DFT results

r2SCAN predicts that Ba2La2MgTi3O12 (R-3) has a volume of 12.5 Å³ per atom.
r2SCAN predicts that Zn7O6S (R3) has a volume of 12.7 Å³ per atom.
r2SCAN predicts that CeTiN2 (R-3m) has a volume of 12.1 Å³ per atom.
r2SCAN+rVV10 gives Cd3Zn5Br16 (C2) a volume of 30.2 Å³ per atom.